Simulation summary

Q: What does DFT (PBEsol) give for Ga5AlN4P2 (R3)?
A: The electron effective mass is 0.14 m₀.

Q: What does r2SCAN meta-GGA give for HgBe₂Te₃ (Imm2)?
A: The bulk modulus is 52 GPa.

Task: estimate the DFT (PBEsol) result for LaCuGe (P6₃/mmc) (in the unit cell of YbCuGe).
Answer: near-Fermi-level density of states (DOS, window half-width ≈ 0.2 eV) 0.568 states/eV per atom

Task: estimate the TPSS result for LiTiPtGa (F-43m).
Answer: median ħω of optical transitions 2.401 eV

Q: What does DFT (PBEsol) give for WGe4C5 (R3m)?
A: The volume is 12.1 Å³/atom.

Q: What does DFT (PBEsol) give for Au2CoGeS4 (Pmn21) (spins ferromagnetic)?
A: The near-Fermi-level density of states (DOS, window half-width ≈ 0.4 eV) is 0.588 states/eV per atom, the spin polarisation of the electronic states near the Fermi level is -23.21 % and the highest spin moment of any atom is 1.291 Bohr magnetons.

Task: estimate the DFT (PBEsol) result for Sr₂Cu₂BiSb (P-4m2).
Answer: calculated energy band gap 0.00 eV

Task: estimate the r2SCAN meta-GGA result for V5Pd (P4/mmm).
Answer: E_form -0.10 eV atom⁻¹

Task: estimate the r2SCAN meta-GGA result for FePd3Ag (Cmcm).
Answer: volume 14.9 Å³/atom

Task: estimate the DFT-LDA result for LiCuHgSiS4 (I-4).
Answer: C13 60.17 GPa, C33 82.70 GPa, C44 30.01 GPa, Poisson's ratio (Voigt–Reuss–Hill average) 0.354, isotropic aggregate V_P 4.656 km s⁻¹ and speed of sound (shear waves, polycrystal) 2.210 km s⁻¹

Q: What does r2SCAN meta-GGA give for LiZnCdGaSe₄ (I-4) (+0.75% isotropic strain within the (110) plane)?
A: The volume is 24.7 Å³/atom.

Q: What does r2SCAN meta-GGA give for ordered RhIn₀.₂Al₀.₈ (P4/mmm)?
A: The near-Fermi-level density of states (DOS, window half-width ≈ 0.2 eV) is 0.263 states/eV per atom, the isotropic shear modulus μ (Hill approximation) is 101.0 GPa, the E_VRH is 259.4 GPa, the C11 is 356.2 GPa, the C12 is 108.8 GPa and the C13 is 146.1 GPa.